Computed values

* CaScPd2 [P4/mmm]: r2SCAN, from the optical spectrum plasma energy of the free electrons 5.59 eV
* KLiHgS2 [I-4m2]: r2SCAN+rVV10 magnetic moment 0.00 μB per atom
* LaBiO2Se [I4mm], without spin polarization: r²SCAN density 7.79 g/cm³, cohesive energy 5.11 eV/atom
* CuZn2AlS4 [I-4]: HSE06 computed band gap 2.98 eV
* HfPd5 [Cmmm]: PBEsol with the coupling to phonons Sommerfeld coefficient γ 4.98 mJ/(mol K²)
* V5CN4 [R3m]: r²SCAN (remark: the magnetic order is undecided) magnetic moment 0.09 μB per atom
* Cs2Na2H3F [P4/nmm]: HSE06 computed least direct gap 4.17 eV
* CsGaI3 [R-3m]: r2SCAN+rVV10 computed least direct gap 2.09 eV